Computed values

zinc blende ZnO with Cd on 8.33% of the cation sites (stress-free, one quasi-random Zn44Cd4O48 cell) was studied in HSE06 on r²SCAN+rVV10 geometries (remark: not checked against measurements), where its valence band edge relative to the wurtzite VBM, with levels aligned at the anions equals 0.01 eV and its ΔEc relative to wurtzite (anion-aligned) equals -0.12 eV.
Within HSE06 on r²SCAN+rVV10 geometries, rocksalt-structured Al0.67Sc0.33N with substitutional Ti (18.8% of cation sites) and charge-compensating cation vacancies (6.25% of cation sites) (fully relaxed, single Al20Sc16Ti9N48 SQS) (remark: not checked against measurements) is found to have a valence band edge relative to the wurtzite VBM, with levels aligned at the anions of -0.03 eV and a ΔEc relative to wurtzite (anion-aligned) of -1.15 eV.
zinc blende Zn0.67Mg0.33O with Be on 16.7% of the cation sites (stress-free, one quasi-random Zn24Mg16Be8O48 cell) was studied in HSE06 on r²SCAN+rVV10 geometries (remark: not checked against measurements), where its valence band edge relative to the wurtzite VBM, with levels aligned at the anions equals 0.02 eV and its ΔEc relative to wurtzite (anion-aligned) equals -0.14 eV.
Y-doped layered hexagonal Ga0.75Sc0.25N (16.7% of cation sites, layers held flat) (fully relaxed, single Ga28Sc12Y8N48 SQS) was studied in HSE06 on r²SCAN+rVV10 geometries (remark: not checked against measurements), where its valence band edge relative to the wurtzite VBM, with levels aligned at the anions equals 0.82 eV and its ΔEc relative to wurtzite (anion-aligned) equals -0.13 eV.